Computed values

trigonal ordered W1.5Mo1.5CrN4 [P3m1, no. 156] by OFR2 → electronic DOS in a window of about ±0.4 eV centered on the Fermi energy 0.510 states/eV per atom
HfPt2NiSi4 [Pm], neutral Hf vacancy, 32-atom cell by hybrid DFT (HSE06) → electronic DOS in a window of about ±0.4 eV centered on the Fermi energy 0.258 states/eV per atom